Calculated properties

compound	space group	case	theory	specific surface energy [J/m²]
NiPdGe2 (010)	P21/m, No. 11	thickness t = 5.3 Å	MACE-MPA-0 (machine-learned potential)	1.15